Simulation summary

Compound & Symmetry & System & Functional & Remark & Result \\
\hline
Ni$_{4}$Pt$_{5}$ & C2/m, #12 & - & PBEsol & - & DOS within ~0.2 eV of E$_{F}$ 1.599 states/eV per atom; electron spin polarization in an energy window around E$_{F}$ -41.15 %; largest on-site spin moment 0.706 μB \\
CaBa$_{5}$ & - & (10-10) thin film, approximately 13 Å in thickness, {11-20}-oriented with respect to the parent hexagonal axes & SOGGA & doubtful: the cells may differ in a second way, such as a distortion that only some of them made, so their differences needn't come from the stated change & WF 2.3 eV \\
PtCoSi$_{2}$ & P2$_{1}$, #4 & - & r2SCAN & - & length of lattice vector a 4.523 Å; b 4.640 Å; cell length c 4.774 Å; density 10.29 g cm⁻³; mean nearest-neighbour distance 2.340 Å; lattice parameter β (conventional cell) 91.31 ° \\
NbZr$_{3}$HfS$_{10}$ & P3m1, #156 & - & HSE06+D3(BJ) & - & DOS within ~0.4 eV of E$_{F}$ 0.145 states/eV per atom \\
Sc6HfZrO2 & Cm & - & HSE06 & - & E$_{form}$ -1.2 eV/atom \\
TiRuSi & Pnma & (010) surface, 7.9 Å film & LDA & - & DOS within ~0.2 eV of E$_{F}$ 0.827 states/eV per atom \\
Al$_{5}$WTi$_{6}$ & Cmmm, #65 & - & SevenNet-0 (machine-learned potential) & - & bulk modulus 125 GPa \\
Ag2MnCr2S6 & C2/m & - & PBEsol & - & largest on-site spin moment 2.933 μB \\